Calculated properties

amorphous In-Ga mixed oxide with a molar In-to-Ga ratio of 3:1, O atom (neighbours Ga at 1.90 Å (which has 5 O), In at 2.12 Å (5 O), In at 2.18 Å (6 O)), defect-free quenched configuration #8 | LAK ΔSCF on r2SCAN geometries (remark: not checked against measurements; a learned potential made the glass) | core-electron binding energy shift ΔCEBE of O 1s from the O mean in the defect-free film: -0.12 eV
amorphous Ga-Zn mixed oxide with a molar Ga-to-Zn ratio of 1:1, O atom (of a hydroxyl; neighbours Zn at 1.96 Å (which has 4 O), Zn at 2.04 Å (4 O), Zn at 2.12 Å (4 O); H at 0.979 Å; 0.98 Å from the defect) at interstitial H (charge +1; as a hydroxyl; nearest metals Zn at 2.4 Å, Zn at 2.4 Å, Zn at 2.6 Å, Ga at 2.7 Å and Zn at 2.7 Å) | r2SCAN ΔSCF (remark: a learned potential made the glass; includes a lasting rearrangement of the glass; without the cell's charged background, about 0.2 eV higher per unit of positive charge) | core-electron binding energy shift ΔCEBE of O 1s from the O mean in the defect-free film: 1.53 eV
hafnium silicate (I41/amd), pair made of a silicon-on-hafnium antisite defect and an oxygen-site vacancy, charge -2, atom: O with 2 Si at 1.63 to 1.89 Å and 1 Hf at 2.23 Å, 1.9 Å from the defect | HSE06 ΔSCF on r2SCAN geometries (remark: such values missed their lab check) | O 1s core-electron binding energy shift (ΔCEBE) relative to the pristine lattice: -0.53 eV
amorphous HfO2 on amorphous InGa3Zn2O8, O atom (bonded to 2 Ga at 1.87 to 1.89 Å and 1 Ti at 2.12 Å; bonded to the added Ti; 4.1 Å into the amorphous InGa3Zn2O8 from the interface) at Ti on Ga's site with added H (charge +2; 2.7 Å into the amorphous InGa3Zn2O8 from the interface) in a stack | r2SCAN ΔSCF on HSE06 geometries (remark: atoms' shifts narrowly missed their lab check; one small model of the interface; includes a wider rearrangement of the stack) | O 1s core-level shift (CLS) referenced to the same atom in the defect-free cell: -0.83 eV
monoclinic zirconia, pair made of a hafnium dopant on a zirconium site and a niobium dopant on a zirconium site, charge +1, atom: O with 1 Hf at 2.15 Å, 2 Zr at 2.18 to 2.27 Å and 1 Nb at 2.28 Å, 2.2 Å from the defect | PBEsol ΔSCF on r2SCAN geometries (remark: such values missed their lab check) | O 1s binding energy shift with respect to the corresponding site in the pristine bulk: 0.13 eV | ΔEB(O 1s) relative to the perfect-crystal O site average: 0.35 eV
Al2O3 on In3GaZn2O8 (both amorphous), O atom (bonded to 2 Al at 1.70 to 1.72 Å with an angle of 145°; 2.6 Å from the defect's centre; 1.8 Å into the amorphous Al2O3 from the interface) at an O vacancy (charge 0; 0.6 Å into the amorphous In3GaZn2O8 from the interface) in a stack | HSE06 ΔSCF (remark: atoms' shifts narrowly missed their lab check; one small model of the interface) | O 1s CLS vs. mean BE inside defect-free a-Al2O3: -1.15 eV
amorphous In-Ga mixed oxide with a molar In-to-Ga ratio of 2:1, O atom (neighbours Ga at 1.93 Å (which has 4 O), In at 2.10 Å (6 O), In at 2.17 Å (6 O), In at 2.34 Å (7 O)), defect-free quenched configuration #4 | r2SCAN ΔSCF (remark: not checked against measurements; a learned potential made the glass) | core-electron binding energy shift ΔCEBE of O 1s from the O mean in the defect-free film: 0.11 eV
Al2O3 (amorphous) on Ga2O3(-201) (β phase), O atom (bonded to 2 Al at 1.76 to 1.78 Å and 1 Ga at 2.22 Å; 4.6 Å from the defect's centre; 1.0 Å into the amorphous Al2O3 from the interface) at an O vacancy (charge 0; 0.8 Å into the β-Ga2O3 from the interface) in a stack | r2SCAN ΔSCF on HSE06 geometries (remark: atoms' shifts narrowly missed their lab check; one small model of the interface; the glass has partly ordered; includes this model's interface dipole) | core-level O 1s binding-energy shift relative to the mean line inside the β-Ga2O3 without the defect: -0.15 eV
amorphous ZrO2 on amorphous SiO2, O atom (bonded to 2 Si at 1.71 to 1.76 Å and 1 Zr at 2.17 Å; 1.5 Å from the defect's centre; 0.7 Å into the amorphous SiO2 from the interface) at an O vacancy (charge +2; 0.3 Å into the amorphous ZrO2 from the interface) in a stack | HSE06 ΔSCF (remark: atoms' shifts narrowly missed their lab check; one small model of the interface; includes a wider rearrangement of the stack; atoms move off their sites) | O 1s core-level shift (CLS) referenced to the same atom in the defect-free cell: 3.43 eV
SiO2/4H-SiC(1-100) stack, O atom (bonded to 1 H at 1.00 Å and 1 Si at 1.61 Å with an angle of 112°; bonded to the added H; 2.0 Å into the amorphous SiO2 from the interface) at interstitial H (charge -1; 1.2 Å into the amorphous SiO2 from the interface) in a stack | r2SCAN ΔSCF on HSE06 geometries (remark: atoms' shifts narrowly missed their lab check; one small model of the interface; its carriers may lie in a trap of the stack's own; the H stays a proton, with its electrons on the stack's own atoms) | O 1s core-level shift (CLS) referenced to the same atom in the defect-free cell: -1.62 eV
Si0.75Ge0.25(001)/SiO2 heterostructure with the Si0.75Ge0.25 epitaxially strained to Si, O atom (bonded to 2 Si at 1.59 to 1.70 Å with an angle of 163°; 2.4 Å from the defect's centre; 0.4 Å into the Si0.75Ge0.25 from the interface) at a Ge vacancy (charge -1; spin moment 1 μB; 2.1 Å into the Si0.75Ge0.25 from the interface) in a stack | PBEsol ΔSCF on HSE06 geometries (remark: atoms' shifts narrowly missed their lab check; one small model of the interface; the alloy is an ordered stand-in; the mean of any spin-split line) | O 1s core-level shift (CLS) referenced to the same atom in the defect-free cell: -1.07 eV
clean Cu(111) surface, O atom (bonded to C and Al, and to Cu of the surface) of intact adsorbed AlMe2(OiPr), adsorbed at a surface density of 0.67 × 10¹⁴ per cm² | RPBE ΔSCF on r2SCAN+rVV10 geometries (remark: not checked against measurements) | core-level O 1s binding-energy shift (relative to O bonded to C and Al in gaseous AlMe2(OiPr), after adding the adsorbate-free surface's work function): -1.23 eV